Calculations on KCdTlCl₆ (P312, trigonal) with rev-vdW-DF2 yield an electron effective mass m* of 0.72 m_e. Calculations on Ca₈N₄Se (F4̄3m, cubic) with GGA-PBEsol yield an electron effective mass m* of 1.15 m_e. With r²SCAN+rVV10, we obtain for Te₂O₂I₇Br (P1, triclinic) (remark: doubtful) an electron effective mass m* of 0.49 m_e. With HSE, we obtain for Cu₂TlAlS₄ (I4̄2m, tetragonal) an electron effective mass m* of 0.18 m_e. With r²SCAN+D3(BJ), we obtain for KNaCdS₂ (I4̄m2, tetragonal) an electron effective mass m* of 0.27 m_e. With r²SCAN, we obtain for BaMgSe₂ (Cmcm, orthorhombic) an electron effective mass m* of 0.46 m_e. With GGA-PBEsol, we obtain for MgZnSeTe (R3m, rhombohedral) an electron effective mass m* of 0.13 m_e. With r²SCAN+D3(BJ)-ATM, we obtain for Rb₂PdSSe (Imm2, orthorhombic) an electron effective mass m* of 0.74 m_e. With HSE, we obtain for GaB₂P₂Sb (P3m1, trigonal) an electron effective mass m* of 0.32 m_e. Calculations on Ge₂BiInTe₅ (Cm, monoclinic) with r²SCAN yield an electron effective mass m* of 0.34 m_e. Calculations on Mg₆S₂Te₃Se (Cm, monoclinic) with GGA-PBEsol yield an electron effective mass m* of 0.21 m_e. Calculations on AuLi₂PSe₄ (I4̄2m, tetragonal) with HSEsol (remark: doubtful) yield an electron effective mass m* of 0.29 m_e. With r²SCAN, we obtain for BaScCuSe₃ (Cmcm, orthorhombic) an electron effective mass m* of 0.68 m_e. Calculations on Cd₆SeTe₅ (R3, rhombohedral) with GGA-PBEsol yield an electron effective mass m* of 0.06 m_e. Calculations on La4C4SO3 (Cm) with DFT-LDA (remark: doubtful) yield an electron effective mass m* of 1.97 m_e. With r²SCAN, we obtain for K3Ta2BiO9 (P-3m1) an electron effective mass m* of 0.45 m_e. Calculations on Sc2InAl2N5 (C2/m) with GGA-PBEsol yield an electron effective mass m* of 0.55 m_e. Calculations on double antiperovskite Na₆OSI₂ with r²SCAN yield an electron effective mass m* of 0.29 m_e. Calculations on MgZn₄S₅ (R3m, rhombohedral) with GGA-PBEsol yield an electron effective mass m* of 0.18 m_e. Calculations on SrThBr₆ (C2/m, monoclinic) with HSE06+D3(BJ) yield an electron effective mass m* of 0.97 m_e. With GGA-PBEsol, we obtain for CaPb3F8 (Pm-3m) an electron effective mass m* of 2.34 m_e. Calculations on In₂SeS (R3m, rhombohedral) with r²SCAN+rVV10 yield an electron effective mass m* of 0.14 m_e. With mBEEF, we obtain for Pb₃HgSeTe₃ (Amm2, orthorhombic) (remark: doubtful) an electron effective mass m* of 0.25 m_e. Calculations on CsClF₆ (R3̄, rhombohedral) with GGA-PBEsol (remark: doubtful) yield an electron effective mass m* of 3.02 m_e. Calculations on HfSi₃C₄ (Amm2, orthorhombic) with r²SCAN yield an electron effective mass m* of 0.41 m_e. Calculations on Na₂CuNbS₄ (I4̄2m, tetragonal) with GGA-PBEsol (remark: doubtful) yield an electron effective mass m* of 0.85 m_e. Calculations on Na₂HOBr (P2₁/m, monoclinic) with GGA-PBEsol yield an electron effective mass m* of 0.35 m_e. Calculations on Rb₂SeCl₄IBr (I4mm, tetragonal) with PBEsol+D3(BJ)-ATM yield an electron effective mass m* of 0.34 m_e. With vdW-DF, we obtain for PoSe₂ (C2/m, monoclinic) an electron effective mass m* of 0.22 m_e. Calculations on RaSr₂Se₃ (P3̄m1, trigonal) with r²SCAN yield an electron effective mass m* of 0.42 m_e. With HSE, we obtain for Gd₅ScTeO₁₂ (P1, triclinic) an electron effective mass m* of 0.67 m_e. Calculations on Al4AsSb3 (Pmm2) with DFT-LDA yield an electron effective mass m* of 0.12 m_e.